Simulation summary

| compound | space group | case | method | remark | result |
|---|---|---|---|---|---|
| AsP | No. 164 | external pressure of 6 GPa | r2SCAN+D4 | - | DOS near E_F (about ±0.2 eV) 0.148 states/eV per atom |
| AlP | No. 136 | - | DFT-r2SCAN | without LO-TO splitting | highest-frequency Γ mode without LO–TO splitting 467 cm-1 |
| C3Si4Ge7 | No. 160 | - | DFT-r2SCAN | - | DOS near E_F (about ±0.4 eV) 0.064 states/eV per atom |
| ordered SrS0.5Te0.5 | No. 123 | - | DFT-PBEsol | - | frequency of the lowest Γ-point optical mode (negative values denote imaginary frequencies) 52.88 cm-1 |
| Ga2BP3 | No. 156 | -1.5% isotropic strain within the (0001) plane | DFT-r2SCAN | - | calculated E_gap 1.0 eV |
| Mg2Zr2Cd | No. 139 | - | DFT-r2SCAN | - | formation energy from the elements 0.0 eV/atom |
| Nb3TiCN2 | No. 44 | - | DFT-HSE06 | - | mean atomic volume 12 Å^3/atom |
| ordered Pb2CdSe2.5S0.5 | No. 12 | - | SevenNet-0 (machine-learned potential) | - | bulk elastic modulus 49 GPa |
| L11 PdPt | No. 166 | - | DFT-PBEsol | - | DOS near E_F (about ±0.2 eV) 1.883 states/eV per atom; avg. Fermi velocity v_F 3.484 10⁵ m/s; ħω_p (directional average) 7.755 eV; ab-plane unscreened plasma frequency 7.957 eV; bare c-axis plasma frequency ω_p,c 7.336 eV; ρ × λ (directional average) 4.168 10⁻¹⁶ Ω m² |
| C2GeSi7 | R3m | - | PET-OMAD-S (machine-learned potential) | - | Hill shear modulus 56.61 GPa; modulus of elasticity (Hill average) 144.0 GPa; elastic stiffness c11 165.3 GPa; elastic stiffness c12 52.04 GPa; elastic stiffness c13 71.16 GPa; elastic stiffness c33 256.2 GPa |
| Hf2TiRh | P4/mmm | on the lattice of Hf2MnRh | PET-OMat-S (machine-learned potential) | - | frequency of the lowest Γ-point optical mode (negative values denote imaginary frequencies) 101.7 cm-1 |
| ordered MgSn0.5Ge0.5S3 | No. 146 | - | DFT (LDA) | doubtful: it includes the strain energy of another functional's geometry | formation energy from the elements -0.8 eV/atom |
| KAuI2 | P63/mmc | - | DFT-HSE06 | - | mean atomic volume 57 Å^3/atom |
| Ca2CuB | No. 160 | - | SevenNet-l3i5 (machine-learned potential) | - | formation energy from the elements 0.0 eV/atom |
| MnCo4Ga3 | No. 166 | - | DFT-PBEsol | - | formation energy from the elements -0.3 eV/atom |
| ordered In0.6Al0.4As | No. 160 | external pressure of 1 GPa | DFT-PBEsol | - | calculated E_gap 0.3 eV |